Simulation summary

Calculations on a Zn atom (neighbours O at 2.03, 2.07, 2.19 and 2.21 Å; H at 1.65 Å; nearest metal Zn at 3.07 Å; 1.65 Å from the defect) at two interstitial H from a split H2 (charge 0; as one H on metal and a hydroxyl; the metals nearest to either H are Zn at 1.6 Å, Zn at 2.4 Å, In at 2.5 Å, Zn at 2.6 Å and In at 2.7 Å) in a-InZnO (In:Zn = 2:1) with DFT-r2SCAN (remark: not checked against measurements; a learned potential made the glass; with the core hole its sign may differ) yield a Zn 1s binding energy shift without final-state effects, relative to the Zn average in the defect-free film of 0.27 eV and a Zn 1s BE shift (initial state only, same atom, defective minus pristine) of -0.01 eV.

Calculations on a Zn atom (bonded to 5 O; 3.65 Å from the defect) at interstitial H (charge -1; as H on metal; nearest metals Zn at 1.7 Å, Zn at 1.9 Å, Zn at 2.5 Å, Zn at 2.8 Å and Zn at 3.1 Å) in non-crystalline In–Ga–Zn oxide with [In]:[Ga]:[Zn] = 2:1:3 with DFT-r2SCAN (remark: not checked against measurements; a learned potential made the glass; usually not the lowest form at this charge; includes a lasting rearrangement of the glass; without the cell's charged background, about 0.2 eV higher per unit of positive charge; with the core hole its sign may differ) yield a Zn 1s binding energy shift without final-state effects, relative to the Zn average in the defect-free film of 0.27 eV and a Zn 1s BE shift (initial state only, same atom, defective minus pristine) of -0.14 eV.